Compound  Space group  Functional  Calculated band gap [eV]  lab value
Ru2VSi  Fm-3m  PBEsol  0.0  -
Na2Sr(CO3)2  R-3  HSE06  6.1  -
monoclinic Mg3Ir2H5  Cm, #8  r2SCAN  0.0  -
monoclinic In3I2Cl  C2/m, #12  DD-RSH-CAM with spin-orbit coupling  1.3  -
monoclinic CaPbBr4  P2_1/c, #14  HSE06  3.8  -
Ca2MgAsN  Ima2  HSE06  1.7  -
cubic NaIrHgH6  F-43m, #216  r2SCAN  2.9  -
tetragonal Cs2BaF4  I-42d, #122  r2SCAN  7.1  -
rhombohedral NaLiPb2Te3  R3m, #160  r2SCAN  1.7  -
monoclinic Cs2Nb3TcO12  P2_1, #4  DD-r2SCANH with spin-orbit coupling  3.6  -
rhombohedral ordered Rb0.5Na0.5BCl4  R-3m, #166  HSE06  7.0  -
tetragonal LaGaO3  P4/mbm, #127  HSE06  4.7  LaGaO3 (orthorhombic perovskite, Pnma): band gap = 4.4 eV
rhombohedral K4CdSb2  R-3m, #166  HSE06  1.4  -
Al(SeO3)F  P3  HSE06  6.0  -
hexagonal ordered HfSe0.5S0.5  P-6m2, #187  r2SCAN  0.0  -
tetragonal Li2CdSnTe4  I-4, #82  HSE06  1.8  -